First-principles data

compound, space group, system, theory, remark, result
MoSe2 multilayer consisting of 3 layers in AbA-CaC-AcA registry, -, "anion positions in capital letters, lowest atomic plane first", optB86b-vdW, not checked against measurements, in-plane lattice constant held at the single-layer value 3.291 Å; interlayer binding energy per unit area per interface 25.13 meV/Å²; electrostatic potential of the top vacuum region relative to the bottom one 52.1 mV; out-of-plane 2D polarization (positive upward) 0.461 pC/m
V2AlC, P63/mmc, "Si migration by the vacancy mechanism, on Al's site, paired with a vacancy of Al", optB86b-vdW on r2SCAN geometries, not checked against measurements; activation energies built on it missed their lab check, "migration energy in the (001) plane 0.80 eV; highest saddle-point energy for solute jumps, relative to the most stable solute–vacancy pair 0.64 eV"
SiH3Cl adsorbed on the clean Co(0001) surface, -, "coverage 1.19 per nm², reacted: split into SiH2Cl (on Co) and H (on Co), 1 Si-H bond opened", RPBE, the same calculation in r2SCAN+rVV10 missed its lab check, E_ads for reactive adsorption from the gas phase (negative if exothermic) -1.37 eV
pristine (-111) facet of m-HfO2, -, "surface Hf atom (bonded to 6 O and H, and to C of the adsorbate; 1.5 Å below the adsorbate-free surface's top heavy atom) beside intact adsorbed HfCp(NMe2)3, surface coverage 0.76 nm⁻²", HSE06 ΔSCF on r2SCAN+rVV10 geometries, "its lab check passed, but had no case like this; its calibration, in a metal, may not carry over; less sure for a transition metal in a compound", "Hf 4f7/2 BE (vs. E_vac of the adsorbate-free surface, one-point calibration to experiment) 21.58 eV"